Ga3V7 (C2/m) was studied in r²SCAN, where its mean atoms-in-molecules (AIM) basin volume for V equals 12.6 Å^3 and its mean atoms-in-molecules (AIM) basin volume for Ga equals 17.3 Å^3.

RhBa4AsI2 (P2/m) was studied in r2SCAN+rVV10, where its mean atoms-in-molecules (AIM) basin volume for Ba equals 30.1 Å^3, its mean atoms-in-molecules (AIM) basin volume for Rh equals 40.3 Å^3, its mean atoms-in-molecules (AIM) basin volume for As equals 45.1 Å^3 and its mean atoms-in-molecules (AIM) basin volume for I equals 53.6 Å^3.

Sn5BiSe7 (Cmcm) was studied in r2SCAN+rVV10, where its mean atoms-in-molecules (AIM) basin volume for Bi equals 25.6 Å^3, its mean atoms-in-molecules (AIM) basin volume for Sn equals 22.4 Å^3 and its mean atoms-in-molecules (AIM) basin volume for Se equals 30.3 Å^3.

Within r²SCAN, Rh3SbTe (Pmc2_1) is found to have a mean atoms-in-molecules (AIM) basin volume for Rh of 17.8 Å^3, a mean atoms-in-molecules (AIM) basin volume for Sb of 19.1 Å^3 and a mean atoms-in-molecules (AIM) basin volume for Te of 24.9 Å^3.

MgYb2Se4 (Fd-3m) was studied in r2SCAN+rVV10, where its mean atoms-in-molecules (AIM) basin volume for Yb equals 15.2 Å^3, its mean atoms-in-molecules (AIM) basin volume for Mg equals 7.0 Å^3 and its mean atoms-in-molecules (AIM) basin volume for Se equals 37.9 Å^3.

Al2SrB28 (P1) was studied in r²SCAN, where its mean atoms-in-molecules (AIM) basin volume for Sr equals 14.4 Å^3, its mean atoms-in-molecules (AIM) basin volume for Al equals 4.3 Å^3 and its mean atoms-in-molecules (AIM) basin volume for B equals 8.2 Å^3.

Within r2SCAN+U, VP2O7 (P2_1) is found to have a mean atoms-in-molecules (AIM) basin volume for V of 6.8 Å^3, a mean atoms-in-molecules (AIM) basin volume for P of 2.8 Å^3 and a mean atoms-in-molecules (AIM) basin volume for O of 15.6 Å^3.

NiCo2 (Cmcm) was studied in r²SCAN, where its mean atoms-in-molecules (AIM) basin volume for Co equals 10.5 Å^3 and its mean atoms-in-molecules (AIM) basin volume for Ni equals 10.8 Å^3.

Within r²SCAN, Zn3Ni13 (Amm2) is found to have a mean atoms-in-molecules (AIM) basin volume for Ni of 11.0 Å^3 and a mean atoms-in-molecules (AIM) basin volume for Zn of 10.6 Å^3.

Within r2SCAN+rVV10, HfLiCs2Sb2 (Ibam) is found to have a mean atoms-in-molecules (AIM) basin volume for Cs of 41.0 Å^3, a mean atoms-in-molecules (AIM) basin volume for Li of 4.4 Å^3, a mean atoms-in-molecules (AIM) basin volume for Hf of 20.6 Å^3 and a mean atoms-in-molecules (AIM) basin volume for Sb of 53.7 Å^3.

Within r2SCAN+U, CrAg7F12 (R-3) is found to have a mean atoms-in-molecules (AIM) basin volume for Ag of 17.5 Å^3, a mean atoms-in-molecules (AIM) basin volume for Cr of 7.2 Å^3 and a mean atoms-in-molecules (AIM) basin volume for F of 13.5 Å^3.

Within r²SCAN, Sc2ZrFe (Cmcm) is found to have a mean atoms-in-molecules (AIM) basin volume for Sc of 13.8 Å^3, a mean atoms-in-molecules (AIM) basin volume for Zr of 26.9 Å^3 and a mean atoms-in-molecules (AIM) basin volume for Fe of 27.6 Å^3.